First-principles data

At the PET-OMat-S (machine-learned potential) level, Al₅N₄As in I4̄m2, #119 (remark: without LO-TO splitting) shows a highest optical phonon frequency at Γ of 699 cm-1. At the AK13 level, KInO2 in P63/mmc shows a direction-averaged optical dielectric constant of 3.306, a n∞ (orientational average) of 1.818 and a Δn (ne − no) of -0.155.